abstraction SiH2Cl2(g) + H(g) → SiH2Cl(g) + HCl(g) by PW6B95-D3(BJ)//ωB97X-D3(BJ) => enthalpy change of the reaction at 298 K 30.3 kJ mol⁻¹
gas-phase silylation MoO2(acac)2 + Si2H6 → MoO2(SiH3)(acac) + SiH3OC(CH3)(CHC(CH3)(O)), acac: acetylacetonate by r²SCAN-D4//ωB97X-D3(BJ) (remark: not checked against measurements; a species has a lower, rearranged form) => enthalpy change of the reaction at 298 K 82.0 kJ mol⁻¹
gas-phase reaction Mo(iPr-amd)3 + H2 → MoH(iPr-amd)2 + HiPr-amd, iPr-amd: N,N'-diisopropylacetamidinato by PBE0-D3(BJ) (remark: not checked against measurements) => reaction enthalpy ΔH_r at T = 298 K 154.0 kJ mol⁻¹, reaction entropy at 298 K and 1 bar 133 J/(mol K)
the gas-phase abstraction MoBr4 + SiH3 → MoBr3 + SiH3Br by ωB97M-V//ωB97X-D3(BJ) (remark: this method missed its lab check on transition metals' reaction enthalpies) => enthalpy change of the reaction at 298 K -128.4 kJ mol⁻¹, Gibbs free energy of the products relative to the reactants at 100 °C and 1 bar -133.8 kJ mol⁻¹, Gibbs free energy of the products relative to the reactants at 200 °C and 1 bar -135.8 kJ mol⁻¹, Gibbs free energy of the products relative to the reactants at 300 °C and 1 bar -137.7 kJ mol⁻¹, Gibbs free energy of the products relative to the reactants at 400 °C and 1 bar -139.7 kJ mol⁻¹
the gas-phase ligand exchange Al(CH3CH(CH3)O)(CH3)2 + SiH2Cl2 → Al(CH3CH(CH3)O)(CH3)Cl + SiH2ClCH3 by ωB97M-V//ωB97X-D3(BJ) (remark: not checked against measurements) => enthalpy change of the reaction at 298 K -79.9 kJ mol⁻¹, Gibbs free energy of the products relative to the reactants at 100 °C and 1 bar -73.4 kJ mol⁻¹, Gibbs free energy of the products relative to the reactants at 200 °C and 1 bar -72.0 kJ mol⁻¹, Gibbs free energy of the products relative to the reactants at 300 °C and 1 bar -70.7 kJ mol⁻¹, Gibbs free energy of the products relative to the reactants at 400 °C and 1 bar -69.3 kJ mol⁻¹
gas-phase reaction CHCCHCHCHO → CHCHCCH + HCO by ωB97M-V//PBE0-D3(BJ) (remark: not checked against measurements) => reaction enthalpy Δ_rH at T = 298 K 413.6 kJ mol⁻¹
the gas-phase reaction SiF2(CH3)2 → SiF2(CH2)(CH3) + H by PBE0-D3(BJ) (remark: not checked against measurements) => reaction enthalpy Δ_rH at T = 298 K 416.4 kJ mol⁻¹, reaction entropy at 298 K and 1 bar 132 J/(mol K)
gas-phase abstraction Rh(EtCp)(chd) + H → Rh(cyclo[C(CHCH3)CHCHCHCH])(chd) + H2, chd: 1,3-cyclohexadiene by r²SCAN-D4//ωB97X-D3(BJ) (remark: the same calculation in ωB97M-V missed its lab check on transition metals' reaction enthalpies) => enthalpy change of the reaction at 298 K -83.0 kJ mol⁻¹
gas-phase reaction Al(N(CH3)2)2(dmap) → Al(CH3N(CH3)CH2CH(CH2)O)(N(CH3)2) + HN(CH3)2, dmap: 1-dimethylamino-2-propoxide by PBE0-D3(BJ) (remark: not checked against measurements) => reaction enthalpy Δ_rH at T = 298 K 201.7 kJ mol⁻¹, reaction entropy at 298 K and 1 bar 173 J/(mol K)
gas-phase reaction GeH3(OtBu) → GeH3(OH) + Me2C=CH2 by CCSD(T)//PBE0-D3(BJ) (remark: not checked against measurements) => reaction enthalpy ΔH_r at T = 298 K 58.5 kJ mol⁻¹
the gas-phase reaction PH2(NiPr2) → PH2(NHiPr) + propene by r²SCAN-D4//PBE0-D3(BJ) (remark: not checked against measurements) => reaction enthalpy ΔH_r at T = 298 K 62.8 kJ mol⁻¹
gas-phase reaction MoH(NMe2)3 → Mo(NMe2)2 + HNMe2 by ωB97M(2)//PBE0-D3(BJ) (remark: not checked against measurements; a ground state's spin is unsure) => reaction enthalpy ΔH_r at T = 298 K 175.2 kJ mol⁻¹